Calculated properties

Compound; Symmetry; System; experiment; Method; Remark; Result
rhombohedral Li₂TaNbO₆ (lithium tantalum niobium oxide); R3̄; -; -; MACE-MPA-0 (machine-learned potential); -; "Hill shear modulus 95.42 GPa; E_VRH 233.7 GPa; elastic stiffness c11 266.2 GPa; elastic stiffness c12 56.10 GPa; elastic stiffness c13 94.56 GPa; elastic stiffness c33 250.2 GPa"
tetragonal Fe₄PbAs (iron lead arsenide); P4mm; -; -; DFT (PBE); -; net magnetization 1.57 Bohr magnetons per atom
trigonal Mo₂SSe₂Te; P3m1; neutral Te_Mo center (next to 3 S and 3 Se), 24-atom simulation cell, with respect to the elemental phases; -; DFT-LDA; doubtful: it includes the strain energy of another functional's geometry; defect formation energy 4.89 eV
rhombohedral GeO₃Ti; R3̄; nanosheet, 2L; -; rev-vdW-DF2; -; cleaving energy 0.19 J/m^2
rhombohedral Ge₂PbSi; R3m; -; -; PET-MAD-S 1.6 (machine-learned potential); -; E_form 0.22 eV atom⁻¹
stishovite (silica); -; (110) facet, 5.9 Å thick; SiO2 (amorphous): mean surface energy 0.27 J/m² (surface enthalpy); DFT (PBE); doubtful: it includes the strain energy of another functional's geometry; surface energy γ 0.92 J/m^2
RhF3; R-3c; O substituting for F, 16.7% O; -; DFT-LDA; -; "total spin moment m_s of the cell 0.982 μ_B; highest spin moment of any atom 0.267 μ_B"
monoclinic As₃Ga₃InSb; Cm; -; -; TPSS; doubtful: it includes the strain energy of another functional's geometry; E_form -0.22 eV atom⁻¹
orthorhombic ZrMo₂N₃ (zirconium molybdenum nitride); Cmc2₁; -; -; r2SCAN meta-GGA; -; "lattice parameter a 2.972 Å; b-axis length 15.14 Å; length of lattice vector c 5.757 Å; theoretical density 8.335 g/cm³; average distance from each atom to its closest neighbor 2.176 Å; average bond length from Mo to its 6 closest atoms 2.226 Å"
monoclinic MgCdZnO₃ (magnesium cadmium zinc oxide); P2₁/m; -; -; BLYP; -; hole effective mass (harmonic mean over directions) 0.914 mₑ
Ti6Mo6Al23Ga; Imm2; -; -; DFT-LDA; -; density of states within about 0.4 eV of the Fermi energy 0.629 states/eV per atom
tetragonal Pd₄Ga₁₉Pb intermetallic; P4/m; -; -; r2SCAN+rVV10; doubtful; density of states within about 0.4 eV of the Fermi energy 0.231 states/eV per atom